Within HSE06-D3(BJ)//r²SCAN+rVV10, the reaction O-H* + TaCl5 → O-TaCl4* + HCl (first ligand exchange) on hydroxyl-terminated hexagonal La2O3(0001) with a surface OH density of 10.0 nm⁻² (1.20 nm² cell) (remark: r2SCAN+rVV10 missed its lab check on barriers; a higher saddle may lie on the way; the saddle covers only a later part of the step; the saddle covers only part of the step; the saddle may be that of another motion) is found to have a reverse activation energy from the adsorbed products of 0.05 eV.
an isolated slab with 6 metal-atom layers built from bulk P21/c HfO2 in the (-111) orientation (bare, doped with 2 N for O and 1 O vacancy per 44 Å² cell, dopants in the outermost cation layer) was studied in r²SCAN+rVV10 (remark: not checked against measurements), where its average bond-vector distortion on doping, cation layer 1 counted from the dopant side equals 0.39 angstrom, its average bond-vector distortion on doping, cation layer 2 counted from the dopant side equals 0.06 angstrom, its average bond-vector distortion on doping, cation layer 3 counted from the dopant side equals 0.01 angstrom, its average bond-vector distortion on doping, cation layer 4 counted from the dopant side equals 0.01 angstrom, its average bond-vector distortion on doping, cation layer 5 counted from the dopant side equals 0.00 angstrom and its average bond-vector distortion on doping, cation layer 6 counted from the dopant side equals 0.00 angstrom.
A Ge atom (bonded to 2 Si at 2.36 to 2.37 Å and 2 Ge at 2.39 to 2.42 Å; 2.7 Å from the defect's centre; 7.8 Å into the Si0.5Ge0.5 from the interface) at interstitial H (charge -1; 7.9 Å into the Si0.5Ge0.5 from the interface) in a stack of SiO2 on the (001) surface of Si0.5Ge0.5 constrained in plane to the silicon lattice was studied in PBEsol ΔSCF on HSE06 geometries (remark: atoms' shifts narrowly missed their lab check; one small model of the interface; the alloy is an ordered stand-in), where its Ge 2p binding energy shift referenced to the average in the interior of defect-free Si0.5Ge0.5 equals -0.43 eV, its initial-state component of the Ge 2p binding-energy shift, referenced to the average peak position inside the pristine Si0.5Ge0.5 equals -0.39 eV and its final-state contribution to the Ge 2p binding-energy shift relative to the mean line inside defect-free Si0.5Ge0.5 equals -0.04 eV.
A neutral Ga atom on Si's site in clean Si(001)-(2×1) under +3.0% biaxial strain (2.51 nm² cell) was studied in r²SCAN+rVV10 (remark: a bare dimer is flat rather than buckled in some state; includes a rearrangement of the surface; on this stretched face a flat dimer may be lower; the reference has a trapped carrier, so it depends on that one's depth), where its mean Ga–host bond length in the third atomic layer (under a dimer row) equals 2.58 angstrom and its ⟨d(Ga–host)⟩, layer 4, under a dimer row equals 2.69 angstrom.
the perovskite compound PbTiO3 ((111) film at -2% biaxial strain, space group Cm, pseudocubic axes a ≤ b ≤ c, single domain at 0 K and fixed strain) was studied in DFT-LDA (remark: the same calculation in r2SCAN+rVV10 missed its lab check; functionals give different space groups; the cell is polar, so this may be a frozen ferroelectric's response; one mode may be slightly unstable; r2SCAN+rVV10 missed a lab check of how strain shifts anatase's soft mode), where its P_ind normal to the film (E = 1 MV/cm, softer sense) equals 4.77 μC/cm² and its energy-storage density W at 1 MV/cm normal to the film in the softer sense equals 2.49 J/cm³.
Within optB86b-vdW on r²SCAN geometries, vacancy-mediated migration of Hf in tungsten silicide WSi2 (space group I4/mmm) (on W's site, paired with a vacancy of W) (remark: not checked against measurements; an upper bound; activation energies built on it missed their lab check) is found to have an E_m in the (001) plane of 6.49 eV, an upper bound on the migration barrier for three-dimensional diffusion of 9.20 eV and a highest transition-state energy among the impurity hops, referenced to the ground-state impurity–vacancy complex of 4.81 eV.
V_Ge near the SiO2/Si0.75Ge0.25(110) interface with Si0.75Ge0.25 coherently strained to Si (4.8 Å into the Si0.75Ge0.25 from interface 1, at a site bonded to 1 Ge + 3 Si) was studied in HSE (remark: one site in one model; a nearby site is lower; a lower state of another sort isn't counted; the carrier is trapped on other atoms nearby; this method missed its lab check), where its E_t − E_v (0/-1), Si0.75Ge0.25 equals 0.50 eV, its CTL (0/-1) depth below the Si0.75Ge0.25 CBM equals 0.39 eV, its trap energy E_T − E_V for the 0/-1 transition, with respect to the a-SiO2 valence band equals 4.32 eV and its CTL (0/-1) depth below the a-SiO2 CBM equals 3.15 eV.
The reaction Si-O + H2S → Si-SH + H-O of one molecule with one Si-O bond in organosilicate glass (SiCOH) with CH2 as a quarter of its bridges (modelled as Si32C16O48H32) (at one 1.62 Å bond picked as typical, with the attacked Si bonded to 3 O and 1 C, and the leaving O to 2 Si at an angle of 133° to the bond, with the molecule beside it, before it reacts) was studied in r²SCAN+rVV10 (remark: the glass is a bond-switching model), where its d(Si–O) between the attacked and leaving atoms equals 1.63 angstrom, its distance between the attacked Si and the S of the molecule equals 4.92 angstrom, its interatomic distance between the reacting molecule's S and the migrating H equals 1.34 angstrom and its d(O_leaving–H_transferred) equals 2.94 angstrom.